Formula; Symmetry; Case; Functional; Remark; Classical capture barrier from the configuration-coordinate curves (hole capture at charge -2) [eV]
monoclinic HfO2; P21/c; defect pair of H at an interstitial site and N at an interstitial site, M_tot = 1 μ_B at q = -1, M_tot = 0 μ_B at q = -2, metastable state at q = -2; DD-r2SCAN; "one charge is never the lowest (negative U); the same atoms are lower as another defect; the host also self-traps holes; from an extrapolated curve; such barriers missed their lab check, and real ones can be far lower"; 0.68